{"compound": "Ag6 In1 Li1 S4", "space_group": "No. 23", "method": "PBE+D3(BJ)", "remark": "doubtful: it includes the strain energy of another functional's geometry", "energy of mixing ΔE_mix (reference states: Ag3LiS2 and Ag3InS2, both in space group Ibam) [meV/atom]": -3.139}